First-principles data

Calculations on a two-dimensional structure of As4S3Se3 with r2SCAN meta-GGA (remark: doubtful) yield an electron affinity χ of 3.77 eV. With rSCAN, we obtain for a sheet of BN an electron affinity χ of 0.87 eV.